First-principles data

Formula & System & Method & Remark & Result \\
\hline
reaction SiH3CH3* → CH3* + SiH3* on Ru/Si-terminated CsCl-type RuSi(110) precovered with 7.2 Cl per nm² & simulation cell of 0.97 nm² in the surface plane & optB88-vdW//rev-vdW-DF2 & the same calculation in rev-vdW-DF2 missed its lab check on clean surfaces' barriers; the surface itself rearranges; the layer rearranges into a higher form than its reference, and a lower one may exist; the barrier may be too high, as the path starts above the reactants' lowest state & E_a,rev (from separately adsorbed products) 1.12 eV \\
reaction HCOOH* → HCO* + OH* on Ru(0001) precovered with 2.9 tmm per nm² & 1.02 nm² cell, tmm: trimethylenemethane & optB88-vdW//rev-vdW-DF2 & the same calculation in rev-vdW-DF2 missed its lab check on clean surfaces' barriers; an adsorbed state may be short-lived & E_a,rev (from separately adsorbed products) 0.46 eV \\
the reaction SiH2I2* → SiHI2* + H* on Co/Si-terminated CoSi(100) precovered with 4.3 PF3 per nm² & 1.17 nm² cell & RPBE//rev-vdW-DF2 & - & E_a,rev (from separately adsorbed products) 0.34 eV; apparent activation barrier, referenced to the gas-phase reactant 1.41 eV \\